Calculated properties

Crystal; System; Method; net magnetization [μ_B/atom]
Cu1 Ti1 W1; (100) film, about 8 Å thick (on the ordered crystal's own axes), with Ag for the outermost Cu; HSE12s; 0.13